Simulation summary

At the WC level, Co3NiSi8 (space group Cmmm, No. 65) shows a calculated band gap of 0.0 eV.